HISS gives AlHf$_{4}$P(100) surface (I422) (9.8 Å film) a vacuum work function of 3.1 eV.
GGA-PBEsol predicts that a neutral magnesium antisite on the zinc site in a sheet of BiMgZn (24-atom cell) (remark: doubtful) has a vacuum work function of 3.8 eV.
HSE gives AgAl$_{4}$Ge$_{2}$Y(10-10) surface (R-3m) (6.1 Å film) a vacuum work function of 4.1 eV.
HSE03 predicts that Pd$_{4}$RuSc$_{5}$(110) surface (P4/mmm) (6.9 Å film) has a vacuum work function of 3.8 eV.
HSEsol predicts that an atomically thin sheet of Mo$_{2}$NbSe$_{6}$ (Cm) (2 layers) has a vacuum work function of 5.7 eV.
MS1 gives an atomically thin sheet of HfNbS$_{8}$Zr$_{2}$ (C2/m) (1 layer) a vacuum work function of 5.4 eV.
GGA-PBEsol gives a (10-10)-cut slab of AuCu$_{5}$ (about 12 Å thick ({11-20} on the underlying hexagonal axes), with Zn for the outermost Cu) a vacuum work function of 4.1 eV.
r²SCAN gives AlCu$_{4}$Zn(010) surface (C2/m) (3.5 Å film) a vacuum work function of 4.5 eV.
mBEEF gives a (110)-cut slab of AlLaMgY (about 8 Å thick) a vacuum work function of 3.6 eV.
r²SCAN+SOC gives GaRhSr(100) surface (P4/nmm) (8.7 Å film) a vacuum work function of 3.0 eV.
r²SCAN+rVV10+SOC gives InSn$_{2}$(001) surface (I4/mmm) (22.1 Å film) a vacuum work function of 4.2 eV.
N12 gives a (10-10)-cut slab of AlCaPt (about 12 Å thick (on the ordered crystal's own axes), with Zr for the outermost Ca) a vacuum work function of 3.3 eV.